Compound	Space group	Case	Theory	Remark	Result	observed
Ga3AlSiO8	Cm, no. 8	S_O (site 2 of 8), 1 in every 16 substituted	DFT (r2SCAN)	-	lattice parameter a 12.33 Å; unit-cell parameter b 2.965 Å; length of lattice vector c 9.165 Å; average distance from the dopant site to its 3 nearest neighbors 2.199 Å; relative change in volume per atom 5.785 %	-
VPtSe4	-	W_V in a sheet, 1 in every 6 substituted	DFT (r2SCAN)	-	lattice parameter a 3.587 Å; unit-cell parameter b 5.975 Å; distance between the outermost atomic planes 3.522 Å; average distance from the dopant site to its 6 nearest neighbors 2.560 Å; change in the in-plane area per atom 0.340 %	-
Fe2W	P63/mmc	-	DFT (PBEsol)	doubtful	lattice parameter a 4.618 Å; length of lattice vector c 7.645 Å	a = 4.74, c = 7.726 Å (MgZn2 type, X-ray diffraction)
In5Ga2As7	R3m, no. 160	-	DFT (r2SCAN)	-	lattice parameter a 4.235 Å; length of lattice vector c 72.67 Å	-
MgLaYAl	F-43m, no. 216	-	DFT (PBEsol)	-	lattice parameter a 7.465 Å	-
CsLaPbF6	P321, no. 150	-	DFT (r2SCAN)	-	lattice parameter a 6.820 Å; length of lattice vector c 7.697 Å; ρ 6.353 g cm⁻³; mean nearest-neighbour (NN) spacing 2.466 Å; mean Pb–neighbor distance (6 nearest neighbors) 2.520 Å	-
In2BNP2	P3m1, no. 156	-	DFT (PBEsol)	-	lattice parameter a 3.596 Å; length of lattice vector c 9.206 Å	-
ordered Hg0.5Zn0.5S	P-4m2, no. 115	In_Hg, 1 in every 8 substituted	DFT (r2SCAN)	-	lattice parameter a 3.983 Å; length of lattice vector c 5.756 Å; average distance from the dopant site to its 4 nearest neighbors 2.504 Å; relative change in volume per atom 1.191 %	-